Computed values

formula  space group  case  theory  remark  result
Bi2 Ga1 In3 S9  #11  spin-unpolarized  r2SCAN+rVV10  -  modulus of rigidity 21 GPa; E-modulus 52.2 GPa
AsTe  Fm-3m  (100) surface  r2SCAN+rVV10  -  γ_surf 0.38 J m-2
Cu7 Fe1 Lu24 O48  #2  -  r2SCAN+U  the magnetic order is undecided  largest site-resolved magnetic moment 2.60 Bohr magnetons; saturation magnetization 0.04 T; energy gain of the FM state over the most stable alternative spin configuration 0.0 meV per magnetic atom
Cr1 La17 O36 Sn6  #1  -  r²SCAN  the magnetic order is undecided  magnetic moment per atom 0.05 μ_B/atom